First-principles data

With hybrid DFT (HSE06), we obtain for ilmenite MgSnO3 a computed band gap of 4.6 eV. When MgSnO3 (phase not stated) is measured, the optical gap is 3.38 eV (film, direct allowed, spray-deposited from 1:1 Mg:Sn solution, annealed at 500 C, Tauc plot). Calculations on orthorhombic HfB (Cmcm) with DFT (r2SCAN) yield a density of states within about 0.2 eV of the Fermi level of 0.425 states/eV per atom and a mean Fermi velocity of 5.141 10⁵ m/s. With hybrid DFT (HSE06), we obtain for the (001) surface of RuSeTe (P21/c) (12.3 Å film) a computed band gap of 1.4 eV. With vdW-DF3-opt2, we obtain for a sodium atom occupying a calcium lattice site in hexagonal ordered Ba0.5Ca0.5S (P63/mmc) (on 1 of 8 sublattice sites) a substitution energy of 3.8 eV.